Simulation summary

According to r2SCAN+rVV10, C11H15N3O3 (P21) has a number of electrons in occupied 2p states per N atom of 2.6 and a VBM-referenced center of mass of the occupied N 2p partial DOS of -5.63 eV.

According to r2SCAN+rVV10, Ba2ZnBi3 (Pmm2, no. 25) has a number of electrons in occupied 6p states per Bi atom of 4.1 and a centre of gravity of the occupied Bi 6p states with respect to the Fermi energy of -2.25 eV.

At the r2SCAN+rVV10 level, YBi3S6 (P2_1/m, no. 11) shows a number of electrons in occupied 4d states per Y atom of 1.7, a number of electrons in occupied 6s states per Bi atom of 1.9, a VBM-referenced center of mass of the occupied Bi 6s partial DOS of -10.16 eV, a number of electrons in occupied 6p states per Bi atom of 2.2, a number of electrons in occupied 3p states per S atom of 4.7 and a VBM-referenced center of mass of the occupied S 3p partial DOS of -2.45 eV.

According to r2SCAN, Pd5BiAs (P4/mmm, no. 123) has a number of electrons in occupied 4d states per Pd atom of 9.3, a centre of gravity of the occupied Pd 4d states with respect to the Fermi energy of -3.12 eV, a number of electrons in occupied 6s states per Bi atom of 1.7, a centre of gravity of the occupied Bi 6s states with respect to the Fermi energy of -11.35 eV, a number of electrons in occupied 6p states per Bi atom of 3.1 and a centre of gravity of the occupied Bi 6p states with respect to the Fermi energy of -4.24 eV.

At the r2SCAN level, Na2Mo2O5(SeO3)2 (C2/c, no. 15) shows a number of electrons in occupied 4d states per Mo atom of 3.4, a VBM-referenced center of mass of the occupied Mo 4d partial DOS of -4.14 eV, a number of electrons in occupied 4p states per Se atom of 2.1, a VBM-referenced center of mass of the occupied Se 4p partial DOS of -4.65 eV, a number of electrons in occupied 2p states per O atom of 4.8 and a VBM-referenced center of mass of the occupied O 2p partial DOS of -2.51 eV.

At the r2SCAN level, yttrium fluoride (P6_3/m, no. 176) shows a number of electrons in occupied 4d states per Y atom of 0.9, a VBM-referenced center of mass of the occupied Y 4d partial DOS of -2.21 eV, a number of electrons in occupied 2p states per F atom of 5.6 and a VBM-referenced center of mass of the occupied F 2p partial DOS of -1.33 eV.

At the r2SCAN+rVV10 level, KNbBr6 (F-43m, no. 216) shows a number of electrons in occupied 3p states per K atom of 6.0, a VBM-referenced center of mass of the occupied K 3p partial DOS of -12.65 eV, a number of electrons in occupied 4d states per Nb atom of 3.6, a number of electrons in occupied 4p states per Br atom of 5.3 and a VBM-referenced center of mass of the occupied Br 4p partial DOS of -1.73 eV.

According to r2SCAN, C15b GdMgNi4 has a number of electrons in occupied 5d states per Gd atom of 2.9, a centre of gravity of the occupied Gd 5d states with respect to the Fermi energy of -2.63 eV, a number of electrons in occupied 4f states per Gd atom of 7.1, a centre of gravity of the occupied Gd 4f states with respect to the Fermi energy of -4.55 eV, a number of electrons in occupied 3d states per Ni atom of 8.9 and a centre of gravity of the occupied Ni 3d states with respect to the Fermi energy of -1.80 eV.

According to r2SCAN, Sc3NiIn (P6_3/mmc, no. 194) has a number of electrons in occupied 3d states per Sc atom of 1.8, a centre of gravity of the occupied Sc 3d states with respect to the Fermi energy of -1.67 eV, a number of electrons in occupied 3d states per Ni atom of 8.8, a centre of gravity of the occupied Ni 3d states with respect to the Fermi energy of -2.77 eV, a number of electrons in occupied 5s states per In atom of 1.3 and a centre of gravity of the occupied In 5s states with respect to the Fermi energy of -5.70 eV.

At the r2SCAN level, Li4CuAl3O8 (R-3m, no. 166) shows a number of electrons in occupied 3d states per Cu atom of 8.9, a VBM-referenced center of mass of the occupied Cu 3d partial DOS of -3.78 eV, a number of electrons in occupied 3p states per Al atom of 0.7, a VBM-referenced center of mass of the occupied Al 3p partial DOS of -4.31 eV, a number of electrons in occupied 2p states per O atom of 5.2 and a VBM-referenced center of mass of the occupied O 2p partial DOS of -3.06 eV.

According to r2SCAN, LaZn9Al2 (I4_1/amd, no. 141) has a number of electrons in occupied 5d states per La atom of 3.0, a centre of gravity of the occupied La 5d states with respect to the Fermi energy of -2.66 eV, a number of electrons in occupied 4f states per La atom of 0.2, a centre of gravity of the occupied La 4f states with respect to the Fermi energy of -1.45 eV, a number of electrons in occupied 3d states per Zn atom of 10 and a centre of gravity of the occupied Zn 3d states with respect to the Fermi energy of -8.04 eV.

At the r2SCAN level, SrInGe (Pnma, no. 62) shows a number of electrons in occupied 5s states per In atom of 1.3, a centre of gravity of the occupied In 5s states with respect to the Fermi energy of -5.51 eV, a number of electrons in occupied 5p states per In atom of 2.1, a centre of gravity of the occupied In 5p states with respect to the Fermi energy of -3.38 eV, a number of electrons in occupied 4s states per Ge atom of 1.5 and a centre of gravity of the occupied Ge 4s states with respect to the Fermi energy of -8.29 eV.

At the r2SCAN level, LaPdAu11 (C2/m, no. 12) shows a number of electrons in occupied 5d states per Au atom of 9.7 and a centre of gravity of the occupied Au 5d states with respect to the Fermi energy of -4.32 eV.

At the r2SCAN level, Ni8ZnSn2 (Immm, no. 71) shows a number of electrons in occupied 3d states per Ni atom of 8.9, a centre of gravity of the occupied Ni 3d states with respect to the Fermi energy of -1.87 eV, a number of electrons in occupied 3d states per Zn atom of 10, a centre of gravity of the occupied Zn 3d states with respect to the Fermi energy of -7.29 eV, a number of electrons in occupied 5s states per Sn atom of 1.5 and a centre of gravity of the occupied Sn 5s states with respect to the Fermi energy of -8.36 eV.

At the r2SCAN level, AgCuIn2S4 (I-4, no. 82) shows a number of electrons in occupied 5p states per In atom of 1.5, a number of electrons in occupied 3p states per S atom of 4.8 and a VBM-referenced center of mass of the occupied S 3p partial DOS of -3.62 eV.

At the r2SCAN level, Ag3GaAl (Cmcm, no. 63) shows a number of electrons in occupied 3p states per Al atom of 2.5 and a centre of gravity of the occupied Al 3p states with respect to the Fermi energy of -3.84 eV.

At the r2SCAN+rVV10 level, Rb4P21I (Cmcm, no. 63) shows a number of electrons in occupied 4p states per Rb atom of 6.0, a VBM-referenced center of mass of the occupied Rb 4p partial DOS of -10.92 eV, a number of electrons in occupied 3p states per P atom of 3.4, a number of electrons in occupied 5p states per I atom of 5.7 and a VBM-referenced center of mass of the occupied I 5p partial DOS of -1.81 eV.

According to r2SCAN, Au2ZrAl (Fm-3m) has a number of electrons in occupied 5d states per Au atom of 9.5, a centre of gravity of the occupied Au 5d states with respect to the Fermi energy of -5.70 eV, a number of electrons in occupied 4d states per Zr atom of 3.2, a centre of gravity of the occupied Zr 4d states with respect to the Fermi energy of -3.29 eV, a number of electrons in occupied 3p states per Al atom of 2.6 and a centre of gravity of the occupied Al 3p states with respect to the Fermi energy of -3.92 eV.

At the r2SCAN+U level, iron iodine boracite (F-43c, no. 219) shows a number of electrons in occupied 5p states per I atom of 5.5 and a VBM-referenced center of mass of the occupied I 5p partial DOS of -2.11 eV.

At the r2SCAN+rVV10 level, TlAg2SnCl8 (P-1) shows a number of electrons in occupied 6s states per Tl atom of 1.6, a centre of gravity of the occupied Tl 6s states with respect to the Fermi energy of -4.35 eV, a number of electrons in occupied 6p states per Tl atom of 1.0, a number of electrons in occupied 4d states per Ag atom of 9.8, a centre of gravity of the occupied Ag 4d states with respect to the Fermi energy of -2.50 eV and a number of electrons in occupied 5s states per Sn atom of 1.1.

According to r2SCAN, ordered TiGe0.5Si1.5 (Pmmn, no. 59) has a number of electrons in occupied 3p states per Si atom of 2.8 and a centre of gravity of the occupied Si 3p states with respect to the Fermi energy of -4.50 eV.

At the r2SCAN level, K3Cu8Se6 (C2/m, no. 12) shows a number of electrons in occupied 3p states per K atom of 6.0, a centre of gravity of the occupied K 3p states with respect to the Fermi energy of -14.66 eV, a number of electrons in occupied 3d states per Cu atom of 9.8, a centre of gravity of the occupied Cu 3d states with respect to the Fermi energy of -2.42 eV, a number of electrons in occupied 4p states per Se atom of 5.0 and a centre of gravity of the occupied Se 4p states with respect to the Fermi energy of -3.54 eV.

At the r2SCAN level, Na2Mg2WO6 (C2/m, no. 12) shows a number of electrons in occupied 5d states per W atom of 3.0, a VBM-referenced center of mass of the occupied W 5d partial DOS of -4.09 eV, a number of electrons in occupied 2p states per O atom of 5.2 and a VBM-referenced center of mass of the occupied O 2p partial DOS of -1.84 eV.

At the r2SCAN level, Mg2Zr2GaAl (P-6m2) shows a number of electrons in occupied 4d states per Zr atom of 3.3, a centre of gravity of the occupied Zr 4d states with respect to the Fermi energy of -1.65 eV, a number of electrons in occupied 4s states per Ga atom of 1.3, a centre of gravity of the occupied Ga 4s states with respect to the Fermi energy of -6.68 eV, a number of electrons in occupied 4p states per Ga atom of 3.0 and a centre of gravity of the occupied Ga 4p states with respect to the Fermi energy of -2.28 eV.

According to r2SCAN, Sc5NiAl4 (P4/mmm, no. 123) has a number of electrons in occupied 3d states per Sc atom of 2.0, a centre of gravity of the occupied Sc 3d states with respect to the Fermi energy of -1.92 eV, a number of electrons in occupied 3d states per Ni atom of 8.8, a centre of gravity of the occupied Ni 3d states with respect to the Fermi energy of -2.08 eV, a number of electrons in occupied 3p states per Al atom of 2.4 and a centre of gravity of the occupied Al 3p states with respect to the Fermi energy of -2.68 eV.

At the r2SCAN level, LaMg4Si2 (P42/mnm) shows a number of electrons in occupied 5d states per La atom of 2.5, a centre of gravity of the occupied La 5d states with respect to the Fermi energy of -2.19 eV, a number of electrons in occupied 4f states per La atom of 0.2, a centre of gravity of the occupied La 4f states with respect to the Fermi energy of -1.59 eV, a number of electrons in occupied 3p states per Si atom of 3.9 and a centre of gravity of the occupied Si 3p states with respect to the Fermi energy of -2.65 eV.

At the r2SCAN+U level, Rb2Cu2Si8O19 (P21/m) shows a number of electrons in occupied 2p states per O atom of 5.2 and a VBM-referenced center of mass of the occupied O 2p partial DOS of -3.38 eV.

At the r2SCAN level, La4Ag3In (R-3m, no. 166) shows a number of electrons in occupied 5d states per La atom of 2.2, a centre of gravity of the occupied La 5d states with respect to the Fermi energy of -1.77 eV, a number of electrons in occupied 4f states per La atom of 0.1, a centre of gravity of the occupied La 4f states with respect to the Fermi energy of -1.37 eV, a number of electrons in occupied 4d states per Ag atom of 9.7 and a centre of gravity of the occupied Ag 4d states with respect to the Fermi energy of -5.05 eV.

According to r2SCAN+rVV10, Cs5Sb8 (P2_1/c, no. 14) has a number of electrons in occupied 5p states per Cs atom of 6.0, a VBM-referenced center of mass of the occupied Cs 5p partial DOS of -9.56 eV, a number of electrons in occupied 5s states per Sb atom of 1.7, a VBM-referenced center of mass of the occupied Sb 5s partial DOS of -8.96 eV, a number of electrons in occupied 5p states per Sb atom of 3.6 and a VBM-referenced center of mass of the occupied Sb 5p partial DOS of -2.24 eV.

According to r2SCAN, Ba8Au3Si43 (R32) has a number of electrons in occupied 5p states per Ba atom of 6.0, a centre of gravity of the occupied Ba 5p states with respect to the Fermi energy of -14.57 eV, a number of electrons in occupied 5d states per Au atom of 9.6, a centre of gravity of the occupied Au 5d states with respect to the Fermi energy of -5.81 eV, a number of electrons in occupied 3p states per Si atom of 3.0 and a centre of gravity of the occupied Si 3p states with respect to the Fermi energy of -4.47 eV.

According to r2SCAN, Ca4ZnO5 (I4) has a number of electrons in occupied 3d states per Zn atom of 10, a VBM-referenced center of mass of the occupied Zn 3d partial DOS of -4.52 eV, a number of electrons in occupied 2p states per O atom of 5.4 and a VBM-referenced center of mass of the occupied O 2p partial DOS of -1.19 eV.

According to r2SCAN, NdCuW2O8 (P-1) has a number of electrons in occupied 2p states per O atom of 4.8 and a VBM-referenced center of mass of the occupied O 2p partial DOS of -4.68 eV.